compound & space group & system & theory & remark & result & experiment \\
\hline
CaYIn & P6$_3$/mmc & - & r2SCAN & - & volume 29 Å³ per atom & - \\
Ag$_2$ZnSiTe$_4$ & I-4 & - & G0W0@r2SCAN (with r2SCAN's spin-orbit coupling added) & - & smallest vertical gap minus band gap by single-shot GW including spin-orbit effects 0.00 eV & - \\
Bi$_{14}$WO$_{24}$(1-11) slab & P1 & - & r2SCAN & - & surface energy 0.2 J m-2 & - \\
InSiS$_3$ & P-31m & - & HSE06 & - & enthalpy of formation -0.7 eV per atom & - \\
PbHgSe & Cmme & - & r2SCAN+rVV10 & - & spectral width of the hyperbolic region 0.00 eV; CIELAB chroma C*$_{ab}$ 10; lightness index L* 75; color coordinate a* 1; color coordinate b* -10; minimum plasma energy over polarizations 2.23 eV & - \\
La$_5$N$_4$Cl(001) slab & C2/m & - & r2SCAN+rVV10 & - & E$_{vac}$ − E$_F$ 3.0 eV & - \\
Ti2AlN & P63/mmc & - & r2SCAN & - & unscreened plasma frequency ω$_p$ from the r²SCAN functional 3.94 eV; electrical resistivity of a square nanowire 8 nm wide at 300 K (r2SCAN) 29.0 μΩ·cm; electrical resistivity due to phonon scattering at 77 K, calculated with Ziman's formula and the r2SCAN functional 0.95 μΩ·cm; r2SCAN Drude scattering time τ at 300 K 17.6 fs; r2SCAN phonon-limited TCR at 300 K 0.456 % per K; ratio of the largest to the smallest principal resistivity calculated with r2SCAN 1.51 & - \\
thortveitite-type Mg2As2O7 & C2/m & - & r2SCANh & - & calculated min. direct gap 5.39 eV; calculated E$_g$^SOC 5.39 eV; D$_{calc}$ 4.00 g/cc; energy above the lowest-energy combination of other phases -7 meV per atom & density 4.004 g/cm³ (thortveitite type, X-ray density) \\
chalcopyrite MgGeP$_2$ & - & - & r2SCAN, harmonic & - & frequency of the lowest-lying optic mode at the Brillouin-zone centre (r²SCAN, imaginary taken as negative) 115 cm⁻¹; r2SCAN wavenumber of the highest optical mode at Γ excluding the non-analytical term 389 cm⁻¹; minimum r2SCAN phonon frequency at cell-doubling zone-boundary points (negative if imaginary) 73 cm⁻¹; largest imaginary phonon frequency (r2SCAN, given as negative, 0 if none) 0 cm⁻¹; maximum phonon energy ħω_max (r²SCAN) 419 cm⁻¹; ⟨ω$_{ph}$⟩ (r2SCAN) 254 cm⁻¹ & - \\
Ni$_5$ZnAl$_2$ & Pbam & - & r2SCAN+rVV10 & - & enthalpy of formation -0.5 eV per atom & - \\
Pd$_5$Al$_3$ & Pbam & - & r2SCAN & - & calculated VBM–CBM gap 0.0 eV & - \\
monoclinic Cu$_2$SiS$_3$ & Cc & - & r2SCANh & - & enthalpy of formation -0.6 eV per atom & - \\
TiPd$_5$Si & P4/mmm & - & r2SCAN & the magnetic order is undecided & magnetic moment 0.0 μB/atom & - \\
Ag$_2$CuSbS$_4$ & I-42m & temperature: 300 & Boltzmann equation in the hybrid HSE06 & - & average lattice thermal conductivity at 300 K from the Boltzmann transport equation (HSE06) 1.06 W/m-K; lowest directional lattice thermal conductivity at 300 K from the Boltzmann transport equation with HSE06 0.95 W/m-K; max-to-min anisotropy ratio of the phonon thermal conductivity at 300 K from HSE06 BTE calculations 1.18; average fractional linewidth Γ/ω at T = 300 K from the HSE06 phonon BTE 5.30 %; coherence fraction κ$_C$/κ$_L$ at 300 K (HSE06, BTE) 14.00 % & - \\
TmCoGe$_2$ & Cmcm & - & r2SCAN & - & spectral width of the hyperbolic region 0.00 eV; CIELAB chroma C*$_{ab}$ 5; lightness index L* 69; color coordinate a* 5; color coordinate b* -3; minimum plasma energy over polarizations 2.75 eV & - \\
Ti4CN3 & I4/mmm & double counting: following, bands: r2scan, kelvin: 600, wavelength: 633 & r2SCAN+DMFT at 600 K with no U on the anions, paramagnetic, from the conductivity under 0.5 eV & - & plasma energy ħω_p from σ$_1$(ω) below 0.5 eV in dynamical mean-field theory 5.93 eV & - \\
Rb$_4$CdBr$_6$(05-54) slab & R-3c & - & r2SCAN & - & surface energy 0.2 J m-2 & - \\
Mn$_2$Ga$_2$Ge & C2/m & - & PBEsol & - & largest phonon-limited transport spin polarisation along any direction 0.00 %; magnitude of the mean phonon-limited current spin polarization 0.00 %; electrical resistivity due to phonon scattering at 300 K along the least resistive direction 33.35 μΩ·cm & - \\
MgTaN$_2$ & R-3m & - & r2SCAN, from the Fermi surface & - & average plasma frequency ω$_p$ 5.72 eV & - \\
NaAuGe & Imm2 & - & the bands' velocities (r2SCAN, with PBEsol's spin-orbit correction) & - & unscreened plasma frequency ω$_p$ from the r²SCAN functional 4.62 eV & - \\
Y$_5$Au$_2$ & C2/c & - & r2SCAN & - & enthalpy of formation -0.6 eV per atom & - \\
HgZn$_3$Te$_4$ & I-42m & temperature: 300, mass of: Hg, mass: 65.4 & Boltzmann equation in r2SCAN+rVV10, with Hg's mass set to 65.4 & - & κ$_l$,avg (300 K, BTE, r2SCAN, mass of one element modified) 5.79 W/m-K; lattice thermal conductivity along the most conductive direction at 300 K (BTE, r2SCAN, atomic mass of one element changed) 6.05 W/m-K; lowest directional κ$_L$ at 300 K (r2SCAN, phonon BTE, mass of one element altered) 5.28 W/m-K; lattice thermal conductivity anisotropy κ$_{max}$/κ$_{min}$ at 300 K with one element's mass changed (BTE, r2SCAN) 1.15; r2SCAN BTE isotope-pure κ$_{ph}$ at T = 300 K, averaged over directions, with one element assigned a different mass 5.88 W/m-K; mean phonon Γ/ω at 300 K (r2SCAN BTE, atomic mass of one species altered) 1.56 % & - \\
Ga$_3$AlO$_6$ & R-3 & - & r2SCAN & - & bulk elastic modulus 240 GPa & - \\
rutile-type ZrO$_2$ & - & - & HSE06 & - & ion-clamped dielectric constant 4.33; frequency of the softest optical mode at the Brillouin-zone center 129 cm⁻¹; top of the phonon spectrum at Γ with the LO–TO correction applied 786 cm⁻¹ & ZrO2 (phase not stated): electronic permittivity 4.8 (from refractive index squared) \\